Calculated properties

Formula & Symmetry & Functional & Absorption cross section per unit volume of a small sphere in water from 400 to 700 nm [μm²/μm³] & Absorption cross section per unit volume of a small sphere in water from 700 to 1350 nm [μm²/μm³] \\
\hline
monoclinic Bi$_{2}$Mg & C2/m & r2SCAN+rVV10 & 13 & 4.3 \\